First-principles data

RPBE//rev-vdW-DF2 gives the reaction Mo((CH3)3CN)2(N(CH3)2)2* + O* → Mo(CH3C(CH2)(CH3)N)((CH3)3CN)(N(CH3)2)2* + OH* on Mo(110) precovered with 9.1 O per nm² (1.75 nm² surface supercell) (remark: the layer rearranges into a higher form than its reference, and a lower one may exist) an activation energy Ea (reference: reactants adsorbed separately) of 1.53 eV. rev-vdW-DF2 predicts that the reaction Ru(PhEt)(chd)* + O* → Ru(cyclo[CH2CHCHCHCHCH])(PhEt)* + OH* on Ru(10-15) (PhEt: ethylbenzene, chd: 1,3-cyclohexadiene) (remark: this method missed its lab check; a bond is so stretched that an adsorbate may be little more than its pieces; the barrier may be far too high, as the path may not begin at the reactant's lowest pose) has an activation energy Ea (reference: reactants adsorbed separately) of 1.47 eV.